r2SCAN gives Sr3Tl6AsP5 (Cm) an energy relative to the composition-weighted average of SrTl2As2 and SrTl2P2 in their R-3m forms of 1.414 meV atom⁻¹.